First-principles data

At the DFT (PBEsol) level, an As atom occupying a S lattice site (As$_{\mathrm{S}}$) (site 3 of 3) in ordered ZnS$_{0.75}$Se$_{0.25}$ (space group P3m1) (16.7% As substitution) shows a lattice constant a of 3.820 Å, a lattice constant c of 12.81 Å, a mean distance from the doped site to its 4 nearest neighbours of 2.447 Å and a change in volume per atom of 1.410 %.